HSE06 predicts that Ga4AlIn3As6Sb2 [Cm, No. 8] (remark: doubtful: it includes the strain energy of another functional's geometry) has an energy relative to the composition-weighted average of Ga2Al2As3Sb and Ga2In2As3Sb in their Cmm2 forms of 5.897 meV per atom.